r2SCAN on HSE06 geometries run on elemental silicon, complex formed by a substitutional aluminum impurity and an interstitial cobalt atom, charge 0, spin 1, about C3v symmetry, nucleus: Si with 4 Si at 2.36 to 2.39 Å and 1 Co at 2.77 Å, 2.77 Å from the atom with the most spin, mean of 3 alike finished: net spin within the atom's Voronoi cell = -0.004 electrons